Calculated properties

r²SCAN + transition-state theory with a kT/h prefactor gives a-HfO2/a-In2O3 interface with a nearby oxygen vacancy (1.6 Å into the amorphous In2O3 from interface 2, total charge +1, reaction: H in the O vacancy → the vacancy + H on a nearby anion) (remark: one path at one site in one model; may include a change elsewhere in the stack; the products have a lower arrangement; not checked against measurements) a zero-point-corrected log10 of the reverse reaction rate in s⁻¹ at 125 °C of 7.5 and a zero-point-corrected log10 of the reverse reaction rate in s⁻¹ at 400 °C of 9.9.

r²SCAN + transition-state theory with a kT/h prefactor gives Si dangling bond (two Si and one O back bonds) near the interface of HfO2 on Si(001) with a SiO2 interlayer (0.5 Å into the Si from interface 4, the lower (001) face of Si against SiO2, total charge -1, reaction: Si-H + H in a bond of the channel → bare Si + H2) (remark: one path at one site in one model; the bonds that change differ from those named; the products have a lower arrangement; the same calculation in HSE06 missed its lab check) a zero-point-corrected log10 of the reverse reaction rate in s⁻¹ at 125 °C of 5.9 and a zero-point-corrected log10 of the reverse reaction rate in s⁻¹ at 400 °C of 9.0.

RPBE + transition-state theory with a kT/h prefactor gives a C dangling bond back-bonded to three Si atoms near the Al2O3/4H-SiC(0001) interface (0.9 Å into the 4H-SiC from interface 2, the C face, (000-1), of 4H-SiC against Al2O3, total charge 0, reaction: C• + H2 → C-H + H) (remark: one path at one site in one model; the released atom ends up bonded, not free; the products have a lower arrangement; no saddle lies above both ends; the same calculation in HSE06 missed its lab check) a zero-point-corrected log10 of the reverse reaction rate in s⁻¹ at 125 °C of 9.9 and a zero-point-corrected log10 of the reverse reaction rate in s⁻¹ at 400 °C of 11.4.

LC-ωPBE + transition-state theory with a kT/h prefactor gives a Si₂O≡Si• centre near the interface of SiO2 on Si0.75Ge0.25(001) pseudomorphically strained to Si (0.7 Å into the Si0.75Ge0.25 from interface 2, total charge 0, reaction: Si• + H2O → Si-OH + H) (remark: one path at one site in one model; the released atom ends up bonded, not free; an end point may not be fully relaxed; more than one step, with one saddle converged; not checked against measurements) a zero-point-corrected log10 of the reverse reaction rate in s⁻¹ at 125 °C of -3.8 and a zero-point-corrected log10 of the reverse reaction rate in s⁻¹ at 400 °C of 3.3.

HSE06 + transition-state theory with a kT/h prefactor predicts that nitrogen vacancy near the Si3N4/Si(001) interface (2.1 Å into the amorphous Si3N4 from interface 1, total charge +2, reaction: H in the N vacancy → the vacancy + H on a nearby anion) (remark: one path at one site in one model; more than one step, with one saddle converged; the products have a lower arrangement; not checked against measurements) has a zero-point-corrected log10 of the reverse reaction rate in s⁻¹ at 125 °C of 3.9 and a zero-point-corrected log10 of the reverse reaction rate in s⁻¹ at 400 °C of 7.8.

r²SCAN + transition-state theory with a kT/h prefactor gives near-interface V_N, Si3N4 on the polar faces of GaN (6.0 Å into the GaN from interface 2, the N face, (000-1), of GaN against Si3N4, total charge +2, reaction: H in the N vacancy → the vacancy + H on a nearby anion) (remark: one path at one site in one model; the products have a lower arrangement; not checked against measurements) a zero-point-corrected log10 of the reverse reaction rate in s⁻¹ at 125 °C of 4.8 and a zero-point-corrected log10 of the reverse reaction rate in s⁻¹ at 400 °C of 8.4.

HSE06 + transition-state theory with a kT/h prefactor gives a near-interface O vacancy in interface model 2 of SiO2 on Si(001) (5.0 Å into the amorphous SiO2 from interface 1, total charge +1, reaction: Si-H-Si → Si-Si + H on a nearby anion) (remark: one path at one site in one model; the products have a lower arrangement; not checked against measurements) a zero-point-corrected log10 of the reverse reaction rate in s⁻¹ at 125 °C of -1.3 and a zero-point-corrected log10 of the reverse reaction rate in s⁻¹ at 400 °C of 4.7.

RPBE + transition-state theory with a kT/h prefactor gives a regular Al-O bond near the interface of amorphous Al2O3 on β-Ga2O3(-201) (1.7 Å into the amorphous Al2O3 from interface 1, total charge 0, reaction: among the atoms of Al-O + H2, a step that breaks Al-O and forms Al-H) (remark: one path at one site in one model; a more direct path may be much lower; an end point may not be fully relaxed; not checked against measurements) a zero-point-corrected log10 of the reverse reaction rate in s⁻¹ at 125 °C of 10.3 and a zero-point-corrected log10 of the reverse reaction rate in s⁻¹ at 400 °C of 11.6.

HSE06 + transition-state theory with a kT/h prefactor predicts that a-SiO2/a-InGaZnO4 interface with a nearby oxygen vacancy (2.2 Å into the amorphous InGaZnO4 from interface 2, total charge +1, reaction: H in the O vacancy → the vacancy + H on a nearby anion) (remark: one path at one site in one model; the products have a lower arrangement; not checked against measurements) has a zero-point-corrected log10 of the reverse reaction rate in s⁻¹ at 125 °C of 0.6 and a zero-point-corrected log10 of the reverse reaction rate in s⁻¹ at 400 °C of 5.8.

RPBE + transition-state theory with a kT/h prefactor predicts that a-HfO2/a-InGaZn4O7 interface with a nearby oxygen vacancy (1.8 Å into the amorphous HfO2 from interface 1, total charge 0, reaction: the O vacancy + H2 → 2 H on its cations) (remark: one path at one site in one model; may include a change elsewhere in the stack; not checked against measurements) has a zero-point-corrected log10 of the reverse reaction rate in s⁻¹ at 125 °C of -2.2 and a zero-point-corrected log10 of the reverse reaction rate in s⁻¹ at 400 °C of 4.2.

HSE06 + transition-state theory with a kT/h prefactor gives a near-interface N dangling bond back-bonded to three Ga for SiO2 on polar GaN faces (0.8 Å into the GaN from interface 2, the N face, (000-1), of GaN against SiO2, total charge 0, reaction: N• + H2 → N-H + H) (remark: one path at one site in one model; not checked against measurements) a zero-point-corrected log10 of the reverse reaction rate in s⁻¹ at 125 °C of 3.9 and a zero-point-corrected log10 of the reverse reaction rate in s⁻¹ at 400 °C of 7.8.

r²SCAN+rVV10 + transition-state theory with a kT/h prefactor predicts that an N DB with two Si back bonds near the Si2N2O/(001) Si interface (4.6 Å into the amorphous Si2N2O from interface 1, total charge 0, reaction: N• + H2 → N-H + H) (remark: one path at one site in one model; not checked against measurements) has a zero-point-corrected log10 of the reverse reaction rate in s⁻¹ at 125 °C of 8.2 and a zero-point-corrected log10 of the reverse reaction rate in s⁻¹ at 400 °C of 10.4.

HSE06 + transition-state theory with a kT/h prefactor gives Ge dangling bond back-bonded to two Ge and one O near the HfO2/Ge(001) interface (0.4 Å into the Ge from interface 2, the lower (001) face of Ge against HfO2, total charge +1, reaction: Ge-H + H on an anion → bare Ge + H2) (remark: one path at one site in one model; the bonds that change differ from those named; may include a change elsewhere in the stack; the end differs between HSE06 and r2SCAN; not checked against measurements) a zero-point-corrected log10 of the reverse reaction rate in s⁻¹ at 125 °C of 10.5 and a zero-point-corrected log10 of the reverse reaction rate in s⁻¹ at 400 °C of 11.7.

r²SCAN + transition-state theory with a kT/h prefactor gives an undercoordinated C atom with three Si neighbours near the interface of 4H-SiC/SiO2 on the polar faces of the 4H-SiC (0.8 Å into the 4H-SiC from interface 2, the C face, (000-1), of 4H-SiC against SiO2, total charge 0, reaction: C-F + H2O → C-OH + HF) (remark: one path at one site in one model; an end point may not be fully relaxed; not checked against measurements) a zero-point-corrected log10 of the reverse reaction rate in s⁻¹ at 125 °C of -36.0 and a zero-point-corrected log10 of the reverse reaction rate in s⁻¹ at 400 °C of -15.8.

HISS + transition-state theory with a kT/h prefactor predicts that a regular O atom near the interface of amorphous Al2O3 on ZnO(11-20) (0.8 Å into the amorphous Al2O3 from interface 2, total charge +1, reaction: O-H → H on another O, sought towards the channel's middle) (remark: one path at one site in one model; the products have a lower arrangement; not checked against measurements) has a zero-point-corrected log10 of the reverse reaction rate in s⁻¹ at 125 °C of 1.2 and a zero-point-corrected log10 of the reverse reaction rate in s⁻¹ at 400 °C of 6.2.

HISS + transition-state theory with a kT/h prefactor gives vacant N site near the boundary between Al2O3 and Al0.25Ga0.75N(0001) (6.1 Å into the Al0.25Ga0.75N from interface 2, the N face, (000-1), of Al0.25Ga0.75N against Al2O3, total charge +2, reaction: H in the N vacancy → the vacancy + H on a nearby anion) (remark: one path at one site in one model; the products have a lower arrangement; not checked against measurements) a zero-point-corrected log10 of the reverse reaction rate in s⁻¹ at 125 °C of 2.9 and a zero-point-corrected log10 of the reverse reaction rate in s⁻¹ at 400 °C of 7.2.